DFT results

[Ga(H₂P₂O₇)(H₂O)₄]+ in aqueous media, octahedral, singlet, ligand bound by 2 phosphoryl O, protonated at phosphoryl O ×2; ligand, in any protonation state: pyrophosphate | B3LYP-D4/C-PCM with 12 explicit outer waters | mean Ga–O_phosphoryl distance: 1.983 Å | ⟨r(Ga–OH2)⟩: 1.999 Å | number of hydrogen bonds accepted from the solute by outer-shell water molecules: 8 | count of accepted hydrogen bonds from outer-sphere water: 3
the reaction Si3H8* + F* → SiH3SiH2SiH2* + HF* on Si-terminated tetragonal MoSi2(112) | harmonic transition-state theory on rev-vdW-DF2 (remark: this method missed its lab check on barriers) | 200 °C forward rate constant per site at unit coverages, log10(k/s⁻¹): -7.9 | 300 °C forward rate constant per site at unit coverages, log10(k/s⁻¹): -4.5 | 400 °C forward rate constant per site at unit coverages, log10(k/s⁻¹): -2.0 | log10 of the reverse reaction rate per site in s⁻¹ at unit coverages and 300 °C: 2.4
amorphous SiO2 with 4.1 OH per nm², reaction OH* + pyrrole → NC4H4* + H2O, 1.45 nm² cell, gas at 10 Pa | transition-state theory on HSE06-D3(BJ)//r2SCAN+rVV10 (remark: r2SCAN+rVV10 missed its lab check on sticking probabilities; an approximate top, which may be no true saddle; one patch of a glass that a learned potential made; the slab has a lower form) | log10(k_−1/s⁻¹) for the reverse step at 250 °C: 9.7 | log10 of the probability of reaction per gas-surface collision at 250 °C: -12.5
gaseous Li(NH2) | PBE0-D3(BJ) | central-atom-to-ligand Li-N distance: 1.728 Å | intrinsic atomic orbital charge on the central Li: 0.90 e | Bader charge of the central Li atom: 0.91 e
In-Ga-O in the amorphous phase (In:Ga at. ratio 1:2), Ga atom (bonded to 4 O at 1.82 to 1.87 Å) (the higher in coupling of 2 such), non-defective cell, melt-quench realization 2 | HSE06 on r2SCAN geometries (remark: such values missed their lab check; a learned potential made the glass) | C_Q (e²qQ/h) of ⁷¹Ga: 13.2 MHz
clean GaAs(001)-(2×4)β2, neutral Si atom on Ga's site, 2.55 nm² surface cell | RPBE//r2SCAN+rVV10 (remark: r2SCAN+rVV10 missed its lab check; the reference has a trapped carrier, so it depends on that one's depth) | segregation energy from the sixth atomic layer to the second atomic layer (a fourfold site) (negative if favourable): -0.20 eV | segregation energy from the sixth atomic layer to the second atomic layer (a threefold site) (negative if favourable): 0.00 eV
an isolated pair of neutral Cl and Se atoms, lowest electronic state found, the interaction energy over the bare nuclei's repulsion | scalar-relativistic r2SCAN (remark: not checked against measurements) | screening function of the repulsive pair potential at 0.2 Å: 0.258 | screening function of the repulsive pair potential at 0.25 Å: 0.198 | screening function of the repulsive pair potential at 0.3 Å: 0.154 | screening function of the repulsive pair potential at 0.35 Å: 0.123 | screening function of the repulsive pair potential at 0.4 Å: 0.100 | screening function of the repulsive pair potential at 0.45 Å: 0.0835
NbTe₄ in P4/mcc, tetragonal, relaxed using the r2SCAN functional | PBEsol + Boltzmann transport with a constant mean free path (remark: not checked against measurements; without dispersion, so weakly bound layers or chains may lie too far apart) | [ρ(B) − ρ(0)]/ρ(0) (orbital, B ⊥ J, mean of three axes, Bλ = 100 T nm): 1.7 % | [ρ(B) − ρ(0)]/ρ(0) (orbital, B ⊥ J, mean of three axes, Bλ = 1000 T nm): 43 % | longitudinal orbital magnetoresistance Δρ/ρ at Bℓ = 100 T nm, averaged over three axes: 0.89 % | longitudinal orbital magnetoresistance Δρ/ρ at Bℓ = 1000 T nm, averaged over three axes: 27 %
wurtzite AlN with 25% Sr and 25% Zr on the cation sublattice, cell and ions relaxed to zero stress, one Al₂₄Sr₁₂Zr₁₂N₄₈ SQS cell, single ferroelectric domain | DFT (LDA) (remark: not checked against measurements) | piezoelectric constant e33: 2.08 C m⁻² | piezoelectric constant e31: -0.49 C m⁻² | piezoelectric constant e15: -0.40 C m⁻² | piezoelectric stress constant e31,f of a clamped thin film: -1.90 C m⁻²
tantalum at the coincidence-lattice interface of molybdenum (110) with the (0001) face of β-phase Si₃N₄, 1 solute per 1.05 nm², 15:2 surface unit cell match, twist angle 19.5°, Si₃N₄ strain 3.6% and 1.5% | RPBE (remark: the same calculation in r2SCAN missed its lab check; an idealized interface, with no sites tried inside the Si3N4) | free-surface minus interface segregation energy per solute atom (Rice-Wang, negative = embrittling), with the solute on the Mo fracture surface: 0.36 eV
the reaction CCHCHC* → CCHCC* + H* on Mo(110) | harmonic transition-state theory on RPBE//rev-vdW-DF2 | base-10 logarithm of the forward reaction rate constant in s⁻¹ at 200 °C: 2.9 | base-10 logarithm of the forward reaction rate constant in s⁻¹ at 300 °C: 4.7 | base-10 logarithm of the forward reaction rate constant in s⁻¹ at 400 °C: 5.9 | log10 of the reverse reaction rate per site in s⁻¹ at unit coverages and 300 °C: 4.2
amorphous In-Ga-Zn oxide (In:Ga:Zn = 2:1:2), O atom (neighbours Zn at 2.00 Å (which has 4 O), In at 2.05 Å (6 O), In at 2.09 Å (5 O)), defect-free, quenched sample 3, 1 eV broadening, energy scale calibrated to ZnO's measured peak | LAK with a full core hole on r2SCAN geometries (remark: such values missed their lab check; a learned potential made the glass) | rising-edge energy at 0.25 Mb in the O K-edge absorption spectrum: 530.82 eV | centroid energy of the O K-edge absorption spectrum between 528 and 548 eV: 538.40 eV | O K-edge NEXAFS peak position (1st of 4): 532.0 eV | energy of the 2nd of 4 peaks in the O K-edge XANES: 533.4 eV | E_peak (O K-edge absorption, peak 3 of 4): 536.7 eV | oxygen K-edge absorption peak energy (4th of 4 peaks): 546.2 eV
Hf₀.₂₅Zr₀.₇₅O₂ in the centrosymmetric, antipolar orthorhombic Pbca structure, relaxed lattice parameters and positions (zero stress), one Zr₂₄Hf₈O₆₄ SQS, no configurational averaging | r2SCAN+rVV10 | average Bader charge of Hf: 2.73 e | average Bader charge of Zr: 2.69 e | average Bader charge of O: -1.35 e
electron-attachment-induced fragmentation of gaseous Mn(O₂CH) into O₂CH⁻ and a neutral manganese atom | r2SCAN-D4//ωB97X-D3(BJ) (remark: not checked against measurements) | thermodynamic energy threshold E_thr at 0 K: 0.83 eV
atomic N on F-precovered Ru(0001) (11.8 F/nm²), surface cell area 1.02 nm² | rev-vdW-DF2 (remark: this method missed its lab check on clean surfaces) | formation energy referenced to gas-phase NH₃ and H₂: 0.64 eV | change in E_ads with respect to the pristine surface (positive = less strongly bound): 1.01 eV
ferroelectric orthorhombic HfO₂, copper interstitial (Cuᵢ) | DD-RSH-CAM (remark: a lower state may be missing; the carriers may be the host's own; less sure for a partly filled d or f shell; a charge may not be stable; this method missed its lab check) | (+3/+2) level relative to the valence band maximum: 0.20 eV | (+3/+2) level's depth below the conduction band minimum: 6.90 eV
pristine W(110), C atom (bonded to H and 2 C, and to W of the surface; C-C 1.43 to 1.47 Å, C-surface W 2.20 Å; one of 3 alike) of intact adsorbed benzene, at a coverage of 0.88/nm² | PBEsol ΔSCF on r2SCAN+rVV10 geometries (remark: its lab check passed, but had no case like this) | binding energy of the C 1s photoemission line (zero at the Fermi level, calibrated using one measured line): 283.97 eV
monoclinic (P21/c) HfO2 with La on 12.5% of the cation sites and W on 6.25% of the cation sites, stress-free, one quasi-random Hf26La4W2O64 cell | HSE06 on r2SCAN+rVV10 geometries (remark: not checked against measurements; the monoclinic phase is strongly distorted) | HOMO offset relative to the polar orthorhombic Pca2_1 phase, with levels aligned at the anions: -0.05 eV | ΔE_CBM vs polar Pca21 phase (anion alignment): 0.26 eV
gaseous MeNHNH2, name: methylhydrazine | ωB97X-D3(BJ) | q_Hirshfeld(CH₃ group): 0.04 e | q_Hirshfeld(NH group): -0.05 e | q_Hirshfeld(NH₂ group): 0.01 e
AcBbA BcCaB-stacked α-In₂Se₃ bilayer with the fourfold-coordinated sides facing inward, 4 GPa out-of-plane compression, bottom-to-top site notation, anions capitalized | optB86b-vdW (remark: not checked against measurements; a layer's own planes slip at some shifts, so it may keep its form only by symmetry) | theoretical band gap: 0.52 eV
bare Pt(111) surface, reaction EtOH → OEt* + H* (by O-H scission; EtOH = ethanol), 1.07 nm² supercell, gas pressure 10 Pa | transition-state theory on rev-vdW-DF2//r2SCAN+rVV10 (remark: this method missed its lab check on sticking probabilities; its electronic state is in doubt; with estimated vibrations) | log10 of the rate constant from the adsorbed state in s⁻¹ at 250 °C: 5.9
an O vacancy in amorphous Ga-Zn oxide (Ga:Zn = 1:2), 156-atom sample no. 7, Fermi level at the conduction band minimum, against ½O2 | hybrid DFT (HSE06) (remark: a learned potential made the glass; not checked against measurements; corrected for the glass's own relaxation) | formation plus migration energy for long-range diffusion, from the lowest-energy site, charge state +2: 4.55 eV
Ge–Si bond cleavage in GeH(SiH₃)F-SiH₃ (a cluster model of SiGe) by HF₂⁻ in aqueous solution, plus 3 explicit H2O, etchant conc. 1 M, proceeding associatively | LC-ωPBE-D3(BJ)/SMD//B3LYP-D4 (remark: this method missed its lab check; the change with temperature is unreliable; rough, as its top isn't a saddle; ωB97M-V's barriers for Ge and SiGe are far above those from measured etch rates) | log10 k (Eyring, per bond, k in s⁻¹, 80 °C, 1 M etchant): -12.4
P-doped 2H-WS₂ (P63/mmc) with 1.56% of S sites substituted (5.7×10²⁰ cm⁻³), layered bulk, neutral dopants in a periodic supercell, undoped r2SCAN+rVV10 lattice parameters, without SOC | TASK on r2SCAN+rVV10 geometries (remark: not checked against measurements) | EF depth below EV (undoped host in the RBA, same hole density p): 0.371 eV | rigid-band DOS at EF of the host at the same p-type carrier concentration: 2.5e+21 per eV per cm³
adsorbate-free wurtzite-type ZnO(101̄0), etch step CF4(g) → CF3 (on 1 O) + F (on 2 Zn) (CF4 breaking its C-F bond), 1.34 nm² surface cell | r2SCAN+rVV10 (remark: not checked against measurements) | activation energy from the adsorbed state: 2.14 eV | transition state energy ETS referenced to the free reactants: 1.80 eV | ΔE‡_rev: 3.51 eV | overall activation energy (maximum energy increase from any state to any subsequent state): 2.14 eV
amorphous form of In₂O₃, O atom (bonded to 4 In; 2.81 Å from the defect) at an O vacancy (charge 0; the missing O was bonded to 3 In; nearest metals In at 1.7 Å, In at 2.1 Å, In at 2.3 Å, In at 3.3 Å and In at 4.0 Å) | DFT (r2SCAN) (remark: not checked against measurements; a learned potential made the glass; the structure isn't a minimum in HSE06; it may ionize in a larger cell; with the core hole its sign may differ) | initial-state chemical shift of the O 1s binding energy from its mean in the defect-free film: -0.06 eV | O 1s binding energy shift in the initial-state approximation, relative to the same atom without the defect: 0.31 eV
Ru substituting for Ni at the Σ5 (310)[001] symmetric tilt grain boundary in CsCl-type NiAl, one solute atom per 0.78 nm² | RPBE (remark: not checked against measurements) | Rice-Wang strengthening energy per solute atom (positive = strengthening, negative = embrittling), solute left at its as-cleaved site: 0.53 eV
•Si≡O_3 centre near the Si(001)/SiO₂ interface (model 2), 2.6 Å into the amorphous SiO2 from interface 1, total charge 0, reaction: Si-H + HCl → Si-Cl + H2 | HSE06 + transition-state theory with a kT/h prefactor (remark: one path at one site in one model; not checked against measurements) | log10 of the ZPE-corrected forward rate constant in s⁻¹ at 125 °C: -11.5 | log10 of the ZPE-corrected forward rate constant in s⁻¹ at 400 °C: -1.3 | log10 k_−1 (k_−1 in s⁻¹, reverse step, ZPE-corrected) at 125 °C: -17.4 | log10 k_−1 (k_−1 in s⁻¹, reverse step, ZPE-corrected) at 400 °C: -4.8
Pt₂CuAl in P4/mmm, tetragonal, relaxed using the r2SCAN functional | DFT (PBEsol) | Sharvin conductance per unit area through the (001) plane: 0.402 ×10¹⁵ S/m² | Sharvin conductance per unit area through the (100) plane: 0.323 ×10¹⁵ S/m² | Sharvin conductance per unit area through the (110) plane: 0.314 ×10¹⁵ S/m² | Sharvin conductance per unit area through the (101) plane: 0.381 ×10¹⁵ S/m² | Sharvin conductance per unit area through the (111) plane: 0.359 ×10¹⁵ S/m²
amorphous In-Ga-Zn oxide (In:Ga:Zn = 3:1:2), Zn atom (bonded to 4 O; 3.98 Å from the defect) at interstitial H (charge -1; as H on metal; nearest metals In at 1.7 Å, Zn at 2.4 Å, Zn at 2.4 Å, Zn at 2.5 Å and In at 2.8 Å) | HSE06 on r2SCAN geometries (remark: such values missed their lab check; a learned potential made the glass; usually not the lowest form at this charge) | zinc-67 quadrupolar coupling C_Q: -25.4 MHz
CH₃CCH₃* dissociation into CH₃CCH₂* and H* on the Si-terminated C49-TiSi₂(021) surface (a < c < b) | optB88-vdW//rev-vdW-DF2 (remark: the same calculation in rev-vdW-DF2 missed its lab check) | forward barrier Ea,fwd, referenced to the adsorbed reactant: 0.55 eV
zinc-blende SiC, lanthanum on the carbon site (LaC), defect charge +3, La in a relaxed off-site position, scattering by free carriers excluded, 1e20 defects per cm³ | HSE06 (partly with r2SCAN force constants) + T-matrix and Boltzmann transport (remark: the same calculation in r2SCAN missed its lab check on dopants that give free carriers; the defect's scattering is probably a little low; may not be converged in the phonon mesh; from a small supercell, whose images affect the defect strongly) | lattice contribution to thermal conductivity at 300 K including boundary scattering with Lb = 20 nm: 24.9 W/(m·K) | lattice contribution to thermal conductivity at 300 K including boundary scattering with Lb = 100 nm: 45.3 W/(m·K) | lattice contribution to thermal conductivity at 300 K including boundary scattering with Lb = 1000 nm: 63.2 W/(m·K)